Simulation summary

## reconstructed amorphous SiO2 with F, one impact of a neutral 15 eV Ar atom, normal incidence, impact line 0.56 Å from a F atom 1.4 Å below the top and 0.92 Å from a Si atom 2.3 Å below the top, slab at 0 K
r2SCAN+rVV10 on r2SCAN geometries results
remark: not checked against measurements; one trajectory, not a mean; a learned potential made the glass
permanent energy change of the relaxed substrate and any sputtered or scattered species at rest, referenced to the unbombarded substrate and free projectile: 0.97 eV

## Si(100)-(2×1) surface with all dimers doubly occupied by F (one per dimer atom), one impact of a neutral 5 eV Cl atom, impinging normally, impact parameters 1.31 Å (Si, 2.5 Å below the top) and 0.63 Å (Si, 3.9 Å below the top), slab 0 K
r2SCAN meta-GGA results
remark: not checked against measurements; one trajectory, not a mean
long-term energy change, relaxed Cl-bearing slab and sputtered species at rest, relative to the intact slab plus the free Cl projectile: -1.78 eV

## chlorinated monoclinic HfO2(-111), with 2.3 terminal Cl and 6.9 bridging Cl per nm², one impact of a neutral 25 eV Ar atom, incident along the normal, aimed at a point 0.1 Å from the middle of the widest gap between the top atoms, on a line that passes 0.14 Å from O 0.6 Å below the top and 1.89 Å from Hf 0.1 Å below the top, slab at 0 K
RPBE on r2SCAN geometries results
remark: not checked against measurements; one trajectory, not a mean
permanent energy change of the relaxed substrate and any sputtered or scattered species at rest, referenced to the unbombarded substrate and free projectile: 1.95 eV